{"compound": "MgGeO2", "space_group": "Amm2, #38", "system": "at 10 GPa", "method": "PET-OMat-S (machine-learned potential)", "volume per atom [A^3/atom]": 10.9}
{"compound": "Ti3SiO8", "space_group": "Cmmm, #65", "method": "CHGNet 0.3.0 (machine-learned potential)", "volume per atom [A^3/atom]": 10.0}